Simulation summary

Calculations on interstitial H at the asymmetric 52.2° grain boundary (3 -4 0)/(2 -11 10) (Σ75) in fcc Cu (site ranked 3 of 151 from the most stable by a learned potential, 1.04 solute atoms per nm²) with r2SCAN (remark: may depend on the cell's size) yield a minimum H–Cu separation of 1.71 angstrom, a Bader charge on the hydrogen solute of -0.28 e and a Voronoi volume of the hydrogen solute atom of 7.7 Å^3.